Simulation summary

ring cleavage of surface-bound cyclo[CCCCHCH] to give the open-chain species CCHCHCC* on Ru(10-15) by rev-vdW-DF2 => transition-state C–C bond length for the bond being broken 1.91 angstrom, absolute value of the transition-state imaginary frequency, frozen slab 324 cm^-1, net atomic Bader charges summed over the adsorbate in the transition state -1.14 e, E_ZPE(TS) − E_ZPE(IS) -0.05 eV